Simulation summary

With r²SCAN+rVV10, we obtain for CoHfS₃ (space group R3̄m) a net spin moment of 0.00 Bohr magnetons per atom.